Crystal; System; Theory; Remark; Result
carbon-doped oxide (SiCOH) with one CH3 per Si (amorphous Si22C22O33H66 model); one Cl2 molecule, at one cell's bottleneck, centred 1.17 Å from the nearest atom of the undisturbed glass, closest contact Cl to H 2.51 Å; r²SCAN+rVV10; "not checked against measurements; the glass is a bond-switching model; for the intact gas, which may also react with the glass; one of the path's saddles is unconfirmed, so the barrier may be too low; the top is approximate, as no saddle converged"; "overall permeation barrier along the optimal minimum-energy path (MEP) through the glass, referenced to the isolated gas species 0.35 eV; migration barrier from the lowest-energy site to the highest saddle point on the most favorable path through the glass 0.85 eV; zero-point contribution to the permeation barrier 0.03 eV"
SiO2 glass of ordinary density modelled by the bond-switching method; one NO molecule, at one cell's bottleneck, in a ring of 7 Si and 7 O atoms, centred 2.37 Å from the nearest atom of the undisturbed glass, closest contact N to O 2.50 Å; rev-vdW-DF2 on r²SCAN+rVV10 geometries; "not checked against measurements; the glass is a bond-switching model; the search can miss sites where the gas takes an electron or reacts; one of the path's saddles is unconfirmed, so the barrier may be too low"; "overall permeation barrier along the optimal minimum-energy path (MEP) through the glass, referenced to the isolated gas species 0.42 eV; migration barrier from the lowest-energy site to the highest saddle point on the most favorable path through the glass 0.72 eV"
amorphous GeS2; one NH3 molecule, at one cell's bottleneck, centred 2.67 Å from the nearest atom of the undisturbed glass, closest contact H to S 2.60 Å; PBE0-D3(BJ) on r²SCAN+rVV10 geometries; "not checked against measurements; a learned potential made the glass; one of the path's saddles is unconfirmed, so the barrier may be too low; a lower path may be missing"; "overall permeation barrier along the optimal minimum-energy path (MEP) through the glass, referenced to the isolated gas species -0.08 eV; migration barrier from the lowest-energy site to the highest saddle point on the most favorable path through the glass 1.29 eV"
amorphous phase of TiSi2O6; one Xe atom, at one cell's bottleneck, in a ring of 4 Ti, 4 Si and 8 O atoms, centred 1.75 Å from the nearest atom of the undisturbed glass, closest contact Xe to O 2.91 Å; r²SCAN+rVV10; "not checked against measurements; a learned potential made the glass; bonds of the glass change"; "overall permeation barrier along the optimal minimum-energy path (MEP) through the glass, referenced to the isolated gas species 2.71 eV; migration barrier from the lowest-energy site to the highest saddle point on the most favorable path through the glass 2.96 eV; zero-point contribution to the permeation barrier 0.02 eV"
amorphous phase of As2Se3; one CO2 molecule, at one cell's bottleneck, centred 2.23 Å from the nearest atom of the undisturbed glass, closest contact C to As 2.92 Å; rev-vdW-DF2 on r²SCAN+rVV10 geometries; "not checked against measurements; a learned potential made the glass; a lower path may be missing"; "overall permeation barrier along the optimal minimum-energy path (MEP) through the glass, referenced to the isolated gas species 0.85 eV; migration barrier from the lowest-energy site to the highest saddle point on the most favorable path through the glass 0.95 eV"
amorphous phase of Nb2O5; one triplet O2 molecule, at one cell's bottleneck, centred 1.9 Å from the nearest atom of the undisturbed glass, closest contact O to O 2.32 Å; rev-vdW-DF2 on r²SCAN+rVV10 geometries; "not checked against measurements; a learned potential made the glass; the search can miss sites where the gas takes an electron or reacts; what the saddle joins is unconfirmed; the top is approximate, as no saddle converged"; "overall permeation barrier along the optimal minimum-energy path (MEP) through the glass, referenced to the isolated gas species 2.09 eV; migration barrier from the lowest-energy site to the highest saddle point on the most favorable path through the glass 2.05 eV"
amorphous phase of Sc2O3; one Kr atom, at one cell's bottleneck, in a ring of 5 Sc and 5 O atoms, centred 0.7 Å from the nearest atom of the undisturbed glass, closest contact Kr to Sc 2.52 Å; rev-vdW-DF2 on r²SCAN+rVV10 geometries; "not checked against measurements; a learned potential made the glass; bonds of the glass change; counted from a lower form of the glass; one of the path's saddles is unconfirmed, so the barrier may be too low; a lower path may be missing"; "overall permeation barrier along the optimal minimum-energy path (MEP) through the glass, referenced to the isolated gas species 6.39 eV; migration barrier from the lowest-energy site to the highest saddle point on the most favorable path through the glass 4.07 eV"
amorphous phase of HfAl2O5; one Ar atom, at one cell's bottleneck, in a ring of 4 Al, 2 Hf and 6 O atoms, centred 1.37 Å from the nearest atom of the undisturbed glass, closest contact Ar to Al 2.30 Å; r²SCAN+rVV10; "not checked against measurements; a learned potential made the glass; bonds of the glass change; the top is approximate, as no saddle converged"; "overall permeation barrier along the optimal minimum-energy path (MEP) through the glass, referenced to the isolated gas species 5.24 eV; migration barrier from the lowest-energy site to the highest saddle point on the most favorable path through the glass 3.79 eV; zero-point contribution to the permeation barrier 0.04 eV"
amorphous phase of Zr2Al2O7; one Ar atom, at one cell's bottleneck, in a ring of 2 Al, 3 Zr and 5 O atoms, centred 1.29 Å from the nearest atom of the undisturbed glass, closest contact Ar to O 2.43 Å; PBE0-D3(BJ) on r²SCAN+rVV10 geometries; "not checked against measurements; a learned potential made the glass; bonds of the glass change; a lower path may be missing"; "overall permeation barrier along the optimal minimum-energy path (MEP) through the glass, referenced to the isolated gas species 5.58 eV; migration barrier from the lowest-energy site to the highest saddle point on the most favorable path through the glass 2.91 eV"
amorphous phase of Al2SiO5; one H2O molecule, at one cell's bottleneck, in a ring of 5 Al, 3 Si and 8 O atoms, centred 1.45 Å from the nearest atom of the undisturbed glass, closest contact H to O 1.65 Å; r²SCAN on r²SCAN+rVV10 geometries; "not checked against measurements; a learned potential made the glass; bonds of the glass change; for the intact gas, which may also react with the glass; one of the path's saddles is unconfirmed, so the barrier may be too low; a lower path may be missing"; "overall permeation barrier along the optimal minimum-energy path (MEP) through the glass, referenced to the isolated gas species 1.05 eV; migration barrier from the lowest-energy site to the highest saddle point on the most favorable path through the glass 2.05 eV"
amorphous phase of Al2O3; one triplet O2 molecule; r²SCAN+rVV10; "not checked against measurements; a learned potential made the glass; the search can miss sites where the gas takes an electron or reacts; for the intact gas, which may also react with the glass; in some cells the gas reacts beyond the saddle, or the gas is partly an ion, which semilocal DFT favours, or some of the gas's spin passes to the glass, or a lower path may be missing, or what the saddle joins is unconfirmed, or the barrier is only a lower bound for its path, or the top is approximate, as no saddle converged, or the gas only turns or shifts at the saddle"; "median percolation barrier for permeation through 5 glass cells, each measured from the free gas 4.39 eV; E_top − E_gas for permeation, ZPE included (highest point of the easiest path through the glass above the free-gas level, 5-cell median) 4.44 eV; 5-cell median of the bottleneck energy on the easiest diffusion path through the glass, relative to the most stable site 3.91 eV; zero-point-corrected migration barrier (maximum along the most favorable pathway through the glass, referenced to the deepest site, median of 5 simulation cells) 3.92 eV"
amorphous MgSiO3; one Ne atom, at one cell's bottleneck, in a ring of 2 Mg, 3 Si and 5 O atoms, centred 2.03 Å from the nearest atom of the undisturbed glass, closest contact Ne to O 2.31 Å; PBE0-D3(BJ) on r²SCAN+rVV10 geometries; "not checked against measurements; a learned potential made the glass; bonds of the glass change"; "overall permeation barrier along the optimal minimum-energy path (MEP) through the glass, referenced to the isolated gas species 1.52 eV; migration barrier from the lowest-energy site to the highest saddle point on the most favorable path through the glass 1.41 eV"
amorphous WO3; one Ar atom, at one cell's bottleneck, centred 3.4 Å from the nearest atom of the undisturbed glass, closest contact Ar to O 3.40 Å; PBE0-D3(BJ) on r²SCAN+rVV10 geometries; "not checked against measurements; a learned potential made the glass; its cells are open ones, with large voids; one of the path's saddles is unconfirmed, so the barrier may be too low"; overall permeation barrier along the optimal minimum-energy path (MEP) through the glass, referenced to the isolated gas species -0.13 eV
amorphous phase of Na2Si2O5; one He atom, at one cell's bottleneck, in a ring of 3 Na, 2 Si and 5 O atoms, centred 1.96 Å from the nearest atom of the undisturbed glass, closest contact He to Na 2.12 Å; r²SCAN+rVV10; "not checked against measurements; a learned potential made the glass"; "overall permeation barrier along the optimal minimum-energy path (MEP) through the glass, referenced to the isolated gas species 0.41 eV; migration barrier from the lowest-energy site to the highest saddle point on the most favorable path through the glass 0.44 eV; zero-point contribution to the permeation barrier 0.05 eV"
amorphous ZrO2; one triplet O2 molecule, at one cell's bottleneck, in a ring of 4 Zr and 4 O atoms, centred 1.69 Å from the nearest atom of the undisturbed glass, closest contact O to O 2.18 Å; PBE0-D3(BJ) on r²SCAN+rVV10 geometries; "not checked against measurements; a learned potential made the glass; bonds of the glass change; the search can miss sites where the gas takes an electron or reacts; for the intact gas, which may also react with the glass; the gas is partly an ion, which semilocal DFT favours; some of the gas's spin passes to the glass; a lower path may be missing"; "overall permeation barrier along the optimal minimum-energy path (MEP) through the glass, referenced to the isolated gas species 4.74 eV; migration barrier from the lowest-energy site to the highest saddle point on the most favorable path through the glass 3.67 eV"
SiOₓ glass (x = 1.5, simulated as Si44O66); one N2 molecule, at one cell's bottleneck, in a ring of 6 Si and 6 O atoms, centred 1.96 Å from the nearest atom of the undisturbed glass, closest contact N to O 2.44 Å; PBE0-D3(BJ) on r²SCAN+rVV10 geometries; "not checked against measurements; the glass is a bond-switching model"; "overall permeation barrier along the optimal minimum-energy path (MEP) through the glass, referenced to the isolated gas species 1.71 eV; migration barrier from the lowest-energy site to the highest saddle point on the most favorable path through the glass 2.04 eV"
amorphous LaAlO3; one Ne atom, at one cell's bottleneck, in a ring of 1 Al, 3 La and 4 O atoms, centred 1.43 Å from the nearest atom of the undisturbed glass, closest contact Ne to O 2.36 Å; r²SCAN on r²SCAN+rVV10 geometries; "not checked against measurements; a learned potential made the glass; bonds of the glass change; the top is approximate, as no saddle converged"; "overall permeation barrier along the optimal minimum-energy path (MEP) through the glass, referenced to the isolated gas species 2.24 eV; migration barrier from the lowest-energy site to the highest saddle point on the most favorable path through the glass 1.95 eV"
amorphous phase of TiO2; one triplet O2 molecule, at one cell's bottleneck, in a ring of 5 Ti and 5 O atoms, centred 1.63 Å from the nearest atom of the undisturbed glass, closest contact O to O 2.26 Å; PBE0-D3(BJ) on r²SCAN+rVV10 geometries; "not checked against measurements; a learned potential made the glass; bonds of the glass change; the search can miss sites where the gas takes an electron or reacts"; "overall permeation barrier along the optimal minimum-energy path (MEP) through the glass, referenced to the isolated gas species 3.03 eV; migration barrier from the lowest-energy site to the highest saddle point on the most favorable path through the glass 2.82 eV"
amorphous phase of GeO2; one H2 molecule, at one cell's bottleneck, in a ring of 9 Ge and 9 O atoms, centred 2.29 Å from the nearest atom of the undisturbed glass, closest contact H to O 2.42 Å; rev-vdW-DF2 on r²SCAN+rVV10 geometries; "not checked against measurements; a learned potential made the glass; the top is approximate, as no saddle converged"; "overall permeation barrier along the optimal minimum-energy path (MEP) through the glass, referenced to the isolated gas species 0.28 eV; migration barrier from the lowest-energy site to the highest saddle point on the most favorable path through the glass 0.41 eV"
hydrogenated a-SiCN containing 21 atom % H (Si46N32C26H28 supercell); one HCl molecule, at one cell's bottleneck, in a ring of 10 Si, 6 C and 4 N atoms, centred 1.77 Å from the nearest atom of the undisturbed glass, closest contact H to H 1.42 Å; rev-vdW-DF2 on r²SCAN+rVV10 geometries; "not checked against measurements; the glass is a bond-switching model; for the intact gas, which may also react with the glass"; overall permeation barrier along the optimal minimum-energy path (MEP) through the glass, referenced to the isolated gas species 0.90 eV
amorphous SiBCN network in which 8% of the atoms are hydrogen (simulation cell Si28B24N54C8H10); one Xe atom, at one cell's bottleneck, in a ring of 5 Si, 2 B, 2 C and 5 N atoms, centred 1.78 Å from the nearest atom of the undisturbed glass, closest contact Xe to B 2.46 Å; PBE0-D3(BJ) on r²SCAN+rVV10 geometries; "not checked against measurements; the glass is a bond-switching model"; "overall permeation barrier along the optimal minimum-energy path (MEP) through the glass, referenced to the isolated gas species 2.70 eV; migration barrier from the lowest-energy site to the highest saddle point on the most favorable path through the glass 3.28 eV"
amorphous phase of ZrSiO4; one Ar atom, at one cell's bottleneck, in a ring of 2 Zr, 3 Si and 5 O atoms, centred 1.68 Å from the nearest atom of the undisturbed glass, closest contact Ar to O 2.59 Å; PBE0-D3(BJ) on r²SCAN+rVV10 geometries; "not checked against measurements; a learned potential made the glass; bonds of the glass change"; "overall permeation barrier along the optimal minimum-energy path (MEP) through the glass, referenced to the isolated gas species 2.47 eV; migration barrier from the lowest-energy site to the highest saddle point on the most favorable path through the glass 2.15 eV"
amorphous phase of Y2Si2O7; one H2O molecule; r²SCAN+rVV10; "not checked against measurements; a learned potential made the glass; for the intact gas, which may also react with the glass; in some cells the gas reacts beyond the saddle, or a lower path may be missing, or what the saddle joins is unconfirmed, or the barrier is only a lower bound for its path, or one of the path's saddles is unconfirmed, so the barrier may be too low, or the top is approximate, as no saddle converged"; "median percolation barrier for permeation through 5 glass cells, each measured from the free gas 1.22 eV; E_top − E_gas for permeation, ZPE included (highest point of the easiest path through the glass above the free-gas level, 5-cell median) 1.34 eV; 5-cell median of the bottleneck energy on the easiest diffusion path through the glass, relative to the most stable site 2.33 eV; zero-point-corrected migration barrier (maximum along the most favorable pathway through the glass, referenced to the deepest site, median of 5 simulation cells) 2.34 eV"
amorphous phase of MgAl2O4; one N2 molecule, at one cell's bottleneck, in a ring of 4 Al, 1 Mg and 5 O atoms, centred 1.09 Å from the nearest atom of the undisturbed glass, closest contact N to Mg 2.26 Å; rev-vdW-DF2 on r²SCAN+rVV10 geometries; "not checked against measurements; a learned potential made the glass; bonds of the glass change; a lower path may be missing"; "overall permeation barrier along the optimal minimum-energy path (MEP) through the glass, referenced to the isolated gas species 4.51 eV; migration barrier from the lowest-energy site to the highest saddle point on the most favorable path through the glass 2.50 eV"